{"formula": "LaAu2Ge2", "sg": "I4/mmm, no. 139", "xc": "BLYP", "ΔE_f [eV per atom]": -0.5}
{"formula": "Pb7O4(BO3)Br3", "sg": "C2/c, no. 15", "xc": "MS2", "ΔE_f [eV per atom]": -1.3}